Computed values

At the RPBE level, Rh at the Cu/β-Si3N4 coincidence phase boundary, (111) plane of Cu against (0001) plane of β-Si3N4 (one solute atom per 0.50 nm², matched at 9:1 surface cells, rotated by 0°, Si3N4 strained by -0.3% and -0.3%) (remark: the same calculation in r2SCAN missed its lab check; an idealized interface, with no sites tried inside the Si3N4; the conductor would break within itself first; the fracture surfaces are metastable; includes a transfer of charge that parted faces wouldn't have) shows a change in ideal work of separation per segregant atom, Rice-Wang thermodynamic model, segregant on the Si3N4 fracture surface (negative if embrittling) of 1.35 eV.